At the DFT-PBEsol level, the (001) surface of Y2Ge3 (Immm) (4.2 Å film) shows a density of states within about 0.2 eV of the Fermi level of 1.065 states/eV per atom.
At the HISS level, the (010) surface of Sc6Ir5Pt (Cmmm) (6.6 Å film) shows a density of states within about 0.2 eV of the Fermi level of 0.322 states/eV per atom.
At the DFT-PBEsol level, a (100) film of CuNb2O6 (about 11 Å thick (on the ordered crystal's own axes), with S for the outermost O) shows a density of states within about 0.2 eV of the Fermi level of 0.294 states/eV per atom, a spin polarisation near the Fermi level of -14.85 % and a largest spin moment on one atom of 0.542 μB.
According to mBEEF, a (100)-oriented surface of AlRh2Ta (I4/mmm, no. 139) (8.1 Å thick film) has a density of states within about 0.2 eV of the Fermi level of 0.652 states/eV per atom.
According to HSE06+D3(BJ), a freestanding sheet of 4H(a)-tantalum diselenide (N = 4 layers) has a density of states within about 0.2 eV of the Fermi level of 0.649 states/eV per atom.
At the HISS+SOC level, the (010) surface of LaRuSi2 (P21/m) (10.2 Å film) shows a density of states within about 0.2 eV of the Fermi level of 0.243 states/eV per atom.
According to r2SCAN+rVV10, a freestanding sheet of W2NbS4Te2 (Cm, no. 8) (N = 2 layers) has a density of states within about 0.2 eV of the Fermi level of 0.356 states/eV per atom.
At the r2SCAN+SOC level, the (11-20) surface of RhPd (P3m1) (9.5 Å film) shows a density of states within about 0.2 eV of the Fermi level of 1.695 states/eV per atom.
According to hybrid DFT (HSE06), a film, in (010) orientation, of NbZr3Hf (~14 Å thick, indexed on the ordered crystal's axes, outermost Zr replaced by Sc) has a density of states within about 0.2 eV of the Fermi level of 1.021 states/eV per atom.
According to PBEsol+SOC, the (100) surface of MnFeAl2 (I-4m2) (3.6 Å film) has a density of states within about 0.2 eV of the Fermi level of 0.528 states/eV per atom, a largest spin moment on one atom of 2.568 μB and a largest orbital moment on one atom, in size of 0.018 μB.
According to r2SCAN+D3(BJ)-ATM, a (11-20)-oriented surface of Y3Sb2Se (P-3m1, no. 164) (6.4 Å thick film) has a density of states within about 0.2 eV of the Fermi level of 0.450 states/eV per atom.
At the DFT-PBEsol level, the (10-10) surface of MgHfSn2 (R-3m) (5.7 Å film) (remark: doubtful) shows a density of states within about 0.2 eV of the Fermi level of 0.588 states/eV per atom.
At the vdW-DF2 level, a (10-10)-oriented surface of Cu4Sc3Si2 (P-62m, no. 189) (21.9 Å thick film) shows a density of states within about 0.2 eV of the Fermi level of 0.556 states/eV per atom.
According to DFT-PBEsol, a (001)-oriented surface of CoVAs (Pnma, no. 62) (10.3 Å thick film) has a density of states within about 0.2 eV of the Fermi level of 0.908 states/eV per atom, a spin polarisation near the Fermi level of -23.27 % and a largest spin moment on one atom of 1.108 μB.
At the vdW-DF3-opt2 level, a (100)-oriented surface of Pd4Nb (I4/m, no. 87) (15.6 Å thick film) shows a density of states within about 0.2 eV of the Fermi level of 0.697 states/eV per atom.
According to DFT (r2SCAN), Ni3Sn-type Pt3U has a density of states within about 0.2 eV of the Fermi level of 1.044 states/eV per atom, a spin polarisation near the Fermi level of 79.17 % and a largest spin moment on one atom of 1.854 μB. In experiments on it, the ordered moment is 0.02 μB (for U, neutron diffraction).
At the MS1 level, InNbTi2 (P4/mmm, no. 123) shows a density of states within about 0.2 eV of the Fermi level of 0.978 states/eV per atom and a mean Fermi velocity of 3.361 10⁵ m/s.
At the DFT-PBEsol level, ZrYSe3 (P2_1/m, no. 11) shows a density of states within about 0.2 eV of the Fermi level of 0.559 states/eV per atom, a shear modulus (Hill average) of 38.08 GPa, a Young's modulus (Hill average) of 97.68 GPa, a Poisson's ratio (Hill average) of 0.282, a longitudinal speed of sound in a polycrystal of 4.592 km/s and a transverse speed of sound in a polycrystal of 2.529 km/s.
According to DFT-PBEsol, a (110)-oriented surface of ZnCu2Au (Pmmm, no. 47) (8.7 Å thick film) has a density of states within about 0.2 eV of the Fermi level of 0.314 states/eV per atom.
At the hybrid DFT (HSE06) level, a (311)-oriented surface of In2Rh (Fm-3m, no. 225) (11.4 Å thick film) (remark: doubtful) shows a density of states within about 0.2 eV of the Fermi level of 0.437 states/eV per atom.
At the BEEF-vdW level, a (10-11)-oriented surface of Y3La2 (R-3m, no. 166) (9.3 Å thick film) shows a density of states within about 0.2 eV of the Fermi level of 1.981 states/eV per atom.
At the vdW-DF3-opt1 level, a (001)-oriented surface of Al4NiSc2Ge2 (I4/mmm, no. 139) (9.3 Å thick film) shows a density of states within about 0.2 eV of the Fermi level of 0.597 states/eV per atom.
At the DFT (r2SCAN) level, a (110)-oriented surface of CoIr3Si2 (Pmc2_1, no. 26) (10.4 Å thick film) shows a density of states within about 0.2 eV of the Fermi level of 0.485 states/eV per atom, a spin polarisation near the Fermi level of 1.51 % and a largest spin moment on one atom of 1.684 μB.
According to DFT-PBEsol, a film, in (110) orientation, of Rh8Ti (around 11 Å thick, {100} surface in the parent cubic setting, substitutional Pt on the outermost Rh sites) has a density of states within about 0.2 eV of the Fermi level of 1.103 states/eV per atom.